First-principles data

Ge (space group Fd-3m) (in tension along [100], other stresses relaxed) was studied in r²SCAN, where its distance between the Ge-Ge neighbours that the load stretches most (at 12.5% tensile strain) equals 2.531 Å, its distance between the Ge-Ge neighbours that the load stretches most (at 15% tensile strain) equals 2.549 Å, its distance between the Ge-Ge neighbours that the load stretches most (at 17.5% tensile strain) equals 2.568 Å, its distance between the Ge-Ge neighbours that the load stretches most (at 20% tensile strain) equals 2.586 Å, its distance between the Ge-Ge neighbours that the load stretches most (at 22.5% tensile strain) equals 2.605 Å and its distance between the Ge-Ge neighbours that the load stretches most (at 25% tensile strain) equals 2.623 Å.